Simulation summary

We ran r2SCAN ΔSCF on r2SCAN+rVV10 geometries on a Cl atom (in AlCl2; bonded to Al) of reacted AlCl3 (split into AlCl2 (on Hf and O) and Cl (on Hf)) on hydroxylated monoclinic HfO2(001), with 7.6 bridging OH per nm² (coverage 0.95 per nm²) (remark: its lab check passed, but had no case like this; other products may be lower) and found that its E_B(Cl 2p3/2) (adsorbate-free surface E_vac = 0, calibrated to one experimental line) is 203.50 eV.